Formula & Space group & Method & Electronic DOS in a window of about ±0.2 eV centered on the Fermi energy [states/eV per atom] \\
\hline
WIn$_{2}$B$_{2}$ & #44 & PBEsol & 0.324 \\